Simulation summary

| Compound | Space group | Method | Result |
|---|---|---|---|
| K2Sn2O3 | Pmmn | HSE06, with r2SCAN's spin-orbit correction | calculated absorber energy bandgap (Eg) in the photodiode 1.67 eV |
| Heusler Ru2TaAl | Fm-3m | r2SCAN meta-GGA | ΔEf -0.8 eV/atom |